Calculated properties

slab model of the monoclinic Hf0.5Zr0.5O2 (100) surface (P21/c, free-standing, 6 cation layers), Hf and Zr on alternating planes, each surface covered with 2 NH3 per 27 Å² cell
functional: r²SCAN+rVV10
remark: not checked against measurements; the lowest empty level may be a vacuum state; sensitive to the arrangement of H; the k-mesh can miss a band edge
electron affinity averaged over both surfaces: 0.45 eV
calculated VBM–CBM gap (counting any surface states): 4.07 eV

unsupported (101) nanosheet comprising 8 cationic layers of orthorhombic Pca21-HfO2, polar axis c, with 1 × (O²⁻ added on the positive face and O²⁻ taken off on the negative face) per 36 Å² cell
functional: HSE06 on r²SCAN+rVV10 geometries
remark: not checked against measurements; the k-mesh can miss a band edge
electron affinity from the bulk CBM at the positive polar surface: 1.41 eV
electron affinity (EA) based on the bulk conduction band edge, on the face with negative polarisation charge: -0.01 eV

unsupported (100) nanosheet comprising 6 cationic layers of orthorhombic Pca21-ZrO2, polar axis along c, 2 O replaced by NH on each surface per 26 Å² cell
functional: r²SCAN+rVV10
remark: not checked against measurements; sensitive to the arrangement of H; the k-mesh can miss a band edge
electron affinity (EA) based on the bulk conduction band edge, averaged over the top and bottom surfaces: 1.54 eV